First-principles data

gas-phase electron-impact dissociative ionization e + CH₂FCH₂ → CH₂F⁺ + CH₂ + 2e, parent molecule: 2-fluoroethyl radical
functional: B2GP-PLYP-D3(BJ)//ωB97X-D3(BJ)
remark: not checked against measurements
thermodynamic energy threshold E_thr at 0 K: 13.24 eV

gas-phase dissociative ionization e⁻ + TeEtCl → TeCl + C2H5⁺ + 2 e⁻
functional: ωB97M-V//ωB97X-D3(BJ)
remark: not checked against measurements
thermodynamic energy threshold E_thr at 0 K: 10.15 eV

the gas-phase dissociative electron attachment e⁻ + IrO2H2 → IrO2H + H⁻
functional: r²SCAN-D4//ωB97X-D3(BJ)
remark: not checked against measurements
thermodynamic energy threshold E_thr at 0 K: 1.35 eV

dissociative ionization of gaseous LuF₂ into LuF + F⁺ + 2 e⁻ by electron impact
functional: PBE0-D3(BJ)//ωB97X-D3(BJ)
remark: not checked against measurements
thermodynamic energy threshold E_thr at 0 K: 23.23 eV

gas-phase electron-impact dissociative ionization e + TaF₅(AsH₃) → TaF₅⁺ + AsH₃ + 2e
functional: B2GP-PLYP-D3(BJ)//ωB97X-D3(BJ)
remark: not checked against measurements
thermodynamic energy threshold E_thr at 0 K: 13.96 eV

electron attachment to an isolated ZnH(SH) molecule with dissociation into neutral ZnH and the SH⁻ anion
functional: r²SCAN-D4//ωB97X-D3(BJ)
remark: not checked against measurements
thermodynamic energy threshold E_thr at 0 K: 1.39 eV

reaction WCl₅(AsH₃)(g) + e⁻ → WCl₄(AsH₃)(g) + Cl⁻(g)
functional: ωB97M-V//ωB97X-D3(BJ)
remark: not checked against measurements
thermodynamic energy threshold E_thr at 0 K: -1.08 eV

the gas-phase dissociative electron attachment e⁻ + WHF2 → WF2 + H⁻
functional: ωB97M-V//ωB97X-D3(BJ)
remark: not checked against measurements; a ground state's spin is unsure
thermodynamic energy threshold E_thr at 0 K: 1.64 eV